DFT results

Mg1 Pd1 Sr1 (P-6m2)
functional: DFT (PBEsol)
mean ρ_0 × λ over crystal directions: 16.48 10⁻¹⁶ Ω m²
product of resistivity and electron mean free path in the ab plane: 14.47 10⁻¹⁶ Ω m²
product of resistivity and electron mean free path along the c direction: 22.81 10⁻¹⁶ Ω m²
Poisson's ratio from the Hill-averaged bulk and shear moduli: 0.355
polycrystalline longitudinal sound velocity: 3.529 km/s
S-wave velocity of the polycrystalline material: 1.673 km/s

TaMo3 (Immm)
functional: r2SCAN meta-GGA
remark: without LO-TO splitting
highest optical phonon frequency at Γ: 260 cm^-1

Pd4ZnCuAl2 (Cmmm)
functional: HSE06 hybrid DFT
formation energy from the elements: -0.83 eV per atom

As1 Au1 Ba2 (R-3m)
functional: DFT-LDA
electron band mass: 0.25 m₀

Co1 Ru1 Sc1 Zr1 (P4mm), biaxial ε_∥ = -1.2%, (100) plane
functional: DFT (PBEsol)
N(E) within ~0.2 eV of E_F: 0.422 states/eV per atom
strain energy per atom: 4.901 meV per atom
average in-plane stress (σ_xx + σ_yy)/2 (tensile > 0): -4.072 GPa

Ge2 In2 S1 Te4 (P-3m1)
functional: r2SCAN+rVV10
lowest zone-centre optic mode frequency (negative when imaginary): -122.1 cm^-1

B1 Ca3 O3 P1 (P63/mmc)
functional: DFT-LDA
calculated band gap: 2.33 eV

Ba6 S8 Zr1 (Fm-3m)
functional: r2SCAN meta-GGA
V/N: 33.2 Å3/atom

BeZn4S3Te2 (R3m), +2% biaxial strain in the (10-10) plane
functional: PET-OMat-S (machine-learned potential)
strain energy per atom: 5.718 meV per atom
average in-plane stress (σ_xx + σ_yy)/2 (tensile > 0): 2.007 GPa

As1 Mn3 Te4 (I-42m)
functional: PET-OMat-S (machine-learned potential)
remark: not the ground state
V/N: 32.1 Å3/atom

InAl2PAs2 (P3m1), -1% uniaxial strain along [0001]
functional: r2SCAN meta-GGA
lowest zone-centre optic mode frequency (negative when imaginary): 52.31 cm^-1
orientation-averaged phonon thermal conductivity at 300 K: 22.25 W/mK
κ_lat ⊥ c at 300 K: 26.24 W/mK
phonon thermal conductivity along the c-axis at 300 K: 14.28 W/mK
average κ_L at 300 K (isotopically pure): 22.28 W/mK

ordered Ta0.5Nb0.5Pd5 (C2/m)
functional: r2SCAN meta-GGA
N(E) within ~0.4 eV of E_F: 0.513 states/eV per atom

Hf2 La1 Na1 O6 (R3)
functional: HSE12s
calculated band gap: 6.09 eV

MoNi2Ga (P4/mmm)
functional: MACE-MPA-0 (machine-learned potential)
C44: 119.8 GPa
Poisson's ratio from the Hill-averaged bulk and shear moduli: 0.345
polycrystalline longitudinal sound velocity: 5.766 km/s
S-wave velocity of the polycrystalline material: 2.807 km/s
elastic-constant Debye temperature T_D: 402.0 K

Nb1 S4 Te1 (C2/m)
functional: r2SCAN+D3(BJ)
formation energy from the elements: -0.56 eV per atom

In1 S1 Sb1 (C2/m)
functional: evGW0@r2SCAN
calculated band gap: 1.76 eV